Sc5CN4(001) surface (space group I4/m, no. 87) (9.0 Å thick) was studied in optB88-vdW, where its electronic density of states near the Fermi level (within about 0.2 eV) equals 0.419 states/eV per atom.

Within HSE06 hybrid DFT, Ti2NbC3(10-10) surface (space group P-3m1, no. 164) (5.3 Å thick) is found to have an electronic density of states near the Fermi level (within about 0.2 eV) of 0.198 states/eV per atom.

AlMo (space group Fd-3m, no. 227) was studied in DFT (PBEsol), where its electronic density of states near the Fermi level (within about 0.2 eV) equals 0.279 states/eV per atom.

Ni5Pt4Mn(101) surface (space group P4/m, no. 83) (9.2 Å thick) was studied in DFT (PBEsol), where its electronic density of states near the Fermi level (within about 0.2 eV) equals 1.456 states/eV per atom and its spin polarization P close to the Fermi level equals -35.33 %.

Mo5Nb2Ta(100) surface (space group I4/mmm, no. 139) (11.2 Å thick) was studied in DFT (PBEsol), where its electronic density of states near the Fermi level (within about 0.2 eV) equals 0.756 states/eV per atom.

Within r2SCAN meta-GGA, the (100) surface of CaAg2GaS4 (space group I-42m) (10.2 Å film) is found to have an electronic density of states near the Fermi level (within about 0.2 eV) of 0.441 states/eV per atom.

ZnAuMgBa (space group R3m, no. 160) was studied in rev-vdW-DF2, where its electronic density of states near the Fermi level (within about 0.2 eV) equals 0.523 states/eV per atom and its average vF equals 6.030 10⁵ m/s.

Within r2SCAN+rVV10, La3Bi2Te (space group P-3m1) is found to have an electronic density of states near the Fermi level (within about 0.2 eV) of 0.388 states/eV per atom.

Ir3Mg2Sb(10-10) surface (space group P-3m1, no. 164) (7.7 Å thick) was studied in rev-vdW-DF2, where its electronic density of states near the Fermi level (within about 0.2 eV) equals 0.643 states/eV per atom.

PdRuLaSi2(100) surface (space group I-4m2, no. 119) (12.3 Å thick) was studied in MGGAC, where its electronic density of states near the Fermi level (within about 0.2 eV) equals 0.421 states/eV per atom.

A (100) film of SmCoGe (about 11 Å thick, with Sn for the outermost Ge) was studied in DFT (PBEsol) (remark: doubtful), where its electronic density of states near the Fermi level (within about 0.2 eV) equals 3.438 states/eV per atom, its spin polarization P close to the Fermi level equals 84.76 % and its largest local magnetic moment (spin contribution) equals 5.576 Bohr magnetons.

Within HISS+SOC, GaCuAu4 (space group Cmmm, no. 65) is found to have an electronic density of states near the Fermi level (within about 0.2 eV) of 0.230 states/eV per atom.

PdTaTiHf(110) surface (space group P4mm, no. 99) (6.8 Å thick) was studied in HISS, where its electronic density of states near the Fermi level (within about 0.2 eV) equals 0.558 states/eV per atom.

A film, in (100) orientation, of CrTa4 (~7 Å thick ({210} of the parent cubic lattice), outermost Ta replaced by V) was studied in SCAN+rVV10, where its electronic density of states near the Fermi level (within about 0.2 eV) equals 1.020 states/eV per atom and its spin polarization P close to the Fermi level equals -11.30 %.

Within HSE03+SOC, a film, in (11-20) orientation, of NiCo2Si3 (~8 Å thick ({110} of the parent cubic lattice), outermost Co replaced by Mn) is found to have an electronic density of states near the Fermi level (within about 0.2 eV) of 0.378 states/eV per atom.

AlAg2(100) surface (space group P4/nmm, no. 129) (5.7 Å thick) was studied in HSE06 hybrid DFT, where its electronic density of states near the Fermi level (within about 0.2 eV) equals 0.295 states/eV per atom.

Within r2SCAN meta-GGA, Sn2Nb(101) surface (space group I4/mcm, no. 140) (10.8 Å thick) is found to have an electronic density of states near the Fermi level (within about 0.2 eV) of 0.613 states/eV per atom.

Within DFT (PBEsol), the (110) surface of Ru3Pt5 (space group P4/mmm) (7.7 Å film) (remark: doubtful) is found to have an electronic density of states near the Fermi level (within about 0.2 eV) of 1.389 states/eV per atom.

Within SOGGA, the (100) surface of MnCoZn2 (space group I4/mmm) (7.3 Å film) is found to have an electronic density of states near the Fermi level (within about 0.2 eV) of 0.477 states/eV per atom, a spin polarization P close to the Fermi level of -32.26 % and a largest local magnetic moment (spin contribution) of 3.696 Bohr magnetons.

Au8Pd3(001) surface (space group C2/m, no. 12) (9.9 Å thick) was studied in r2SCAN+D3(BJ), where its electronic density of states near the Fermi level (within about 0.2 eV) equals 0.301 states/eV per atom.

Within HSE06 hybrid DFT, Ir4Ti4Zr5(110) surface (space group I4/m, no. 87) (7.5 Å thick) is found to have an electronic density of states near the Fermi level (within about 0.2 eV) of 0.597 states/eV per atom.

Within DFT (PBEsol), InCuPd2(11-20) surface (space group P3m1, no. 156) (7.3 Å thick) is found to have an electronic density of states near the Fermi level (within about 0.2 eV) of 0.587 states/eV per atom.

Within HSEsol, the (110) surface of Nb3W4Mo (space group P4mm) (4.5 Å film) is found to have an electronic density of states near the Fermi level (within about 0.2 eV) of 0.993 states/eV per atom.

ScMgS2(11-20) surface (space group R-3m, no. 166) (7.2 Å thick) was studied in mBEEF, where its electronic density of states near the Fermi level (within about 0.2 eV) equals 0.729 states/eV per atom.

FeTa(110) surface (space group Pm-3m, no. 221) (6.4 Å thick) was studied in r2SCAN meta-GGA, where its electronic density of states near the Fermi level (within about 0.2 eV) equals 0.867 states/eV per atom, its spin polarization P close to the Fermi level equals -11.64 % and its largest local magnetic moment (spin contribution) equals 1.525 Bohr magnetons.

GaInZn2Sr (space group I4mm, no. 107) was studied in HSE12s, where its electronic density of states near the Fermi level (within about 0.2 eV) equals 0.298 states/eV per atom.

Within DFT-LDA, InAgIrMg(110) surface (space group F-43m, no. 216) (4.6 Å thick) is found to have an electronic density of states near the Fermi level (within about 0.2 eV) of 0.545 states/eV per atom.

A sheet of TaSn2S4Se2 (space group Cm) (2 layers) was studied in MS-PBEl (remark: doubtful: the cells may differ in a second way, such as a distortion that only some of them made, so their differences needn't come from the stated change), where its electronic density of states near the Fermi level (within about 0.2 eV) equals 0.206 states/eV per atom.

The (100) surface of Sr2CuWO6 (space group I4/m) (5.4 Å film) was studied in DFT-LDA, where its electronic density of states near the Fermi level (within about 0.2 eV) equals 0.419 states/eV per atom, its spin polarization P close to the Fermi level equals -72.01 % and its largest local magnetic moment (spin contribution) equals 0.441 Bohr magnetons.

Within vdW-DF3-opt2, the (100) surface of Zr2Ta2WC5 (space group C2/m) (18.4 Å film) is found to have an electronic density of states near the Fermi level (within about 0.2 eV) of 0.318 states/eV per atom.

The (11-20) surface of HfZrSbAs (space group P-6m2) (5.8 Å film) was studied in r2SCAN meta-GGA, where its electronic density of states near the Fermi level (within about 0.2 eV) equals 0.439 states/eV per atom.

Within DFT-LDA, Al3Nb2(100) surface (space group C2/m, no. 12) (3.5 Å thick) is found to have an electronic density of states near the Fermi level (within about 0.2 eV) of 0.746 states/eV per atom.